Computed values

- β-phase Si$_3$N$_4$ (0001) surface functionalized with NH$_2$ at 6.0 groups/nm² and NH at 6.0 groups/nm², etch step (*N)2SiF2 + SF4(g) → (*N)SiF3 + *N(SF3) (SF4 breaking the Si-N back bond; once the site has reacted with 1 HF; the site also has a dative bond to *NH2), cell area 1.50 nm²: r2SCAN+rVV10 ΔZPE for reactant adsorption 0.01 eV, zero-point term in the energy of reaction, referenced to the separated reactants 0.03 eV
- unpassivated GaN(10-10) surface, reaction WF6 → WF5* + F* (dissociative adsorption), 0.99 nm² supercell: r2SCAN+rVV10 zero-point correction to E$_{ads}$ before reaction 0.03 eV, change in the product's energy relative to the separated reactants on including ZPE 0.01 eV
- hydroxylated rutile SnO2(110), with 4.7 terminal OH and 4.7 bridging OH per nm², etch step *Sn + *OH + HF(g) → *Sn-F + H2O(g) (HF turning OH into H2O), 1.29 nm² cell: r2SCAN+rVV10 (remark: sensitive to the slab's thickness) ΔZPE for reactant adsorption 0.04 eV, zero-point contribution to ΔE$_{rxn}$ from separated reactants to separated products 0.01 eV
- low-cristobalite SiO$_2$(101) carrying 4.9 single (Q³) SiOH groups per 100 Å², reaction O-SiH2(NHtBu)* + NH2 → O-SiH(NHtBu)* + NH3 (hydrogen abstraction by a radical; following O-H* + SiH2(NHtBu)2 → O-SiH2(NHtBu)* + tBuNH2; the grafted Si is bonded to one O of the surface), cell area 1.63 nm²: r2SCAN+rVV10 (remark: no other adsorption site was searched) zero-point correction to the adsorption energy of the unreacted molecule 0.09 eV
- bare α-Al2O3(0001), reaction AlMe2(OiPr) → AlMe(OiPr)* + Me* (dissociative adsorption), cell area 1.37 nm²: r2SCAN+rVV10 zero-point correction to the adsorption energy of the unreacted molecule 0.04 eV, ZPE correction to ΔE$_r$, separated reactants → product 0.02 eV
- hydroxylated monoclinic HfO$_2$(-111), with 2.3 terminal OH and 2.3 bridging OH per nm², reaction O-H* + GeI4 → O-GeI3* + HI (first ligand exchange), cell area 1.31 nm²: r2SCAN+rVV10 zero-point correction to the adsorption energy of the unreacted molecule 0.01 eV, change in zero-point energy from isolated reactants to isolated products -0.14 eV
- Ge(110), with one H on each top Ge atom, etch step (*Ge)(*GeH)GeBr2 + Br2(g) → (*GeH)GeBr3 + *GeBr (Br2 breaking the Ge-Ge back bond; once the site has reacted with 1 HBr), 1.36 nm² cell: r2SCAN+rVV10 ΔZPE of adsorption before reaction 0.01 eV, zero-point correction to ΔE$_r$, infinitely separated reactants to product 0.04 eV
- otherwise H-saturated 3C-SiC(001)-2×1 slab, reaction SiCl2(g) → SiCl2* (addition to dangling bonds; one Si atom bonds to the bare site) at a bare Si atom, neighbouring Si site occupied by H, cell area 1.52 nm²: r2SCAN+rVV10 zero-point correction to E$_{ads}$ before reaction 0.02 eV, change in the product's energy relative to the separated reactants on including ZPE 0.05 eV
- Si(001)-(2×1) with all other surface sites capped by H, reaction Ga(CH3)3(g) → Ga(CH3)2* + CH3* (dissociative adsorption) at neighbouring atoms of two dimers in one row (bare Si and bare Si), 2.36 nm² supercell: r2SCAN+rVV10 zero-point correction to E$_{ads}$ before reaction 0.00 eV, change in the product's energy relative to the separated reactants on including ZPE 0.06 eV
- Ge(001)-(2×1) with all other surface sites capped by H, reaction BCl3(g) → BCl2* + Cl* (dissociative adsorption; BCl2 goes to the Ge atom and Cl to the Sn atom) at the two atoms of one dimer (bare Ge and bare Sn), 2.56 nm² supercell: r2SCAN+rVV10 zero-point correction to E$_{ads}$ before reaction 0.01 eV, change in the product's energy relative to the separated reactants on including ZPE 0.01 eV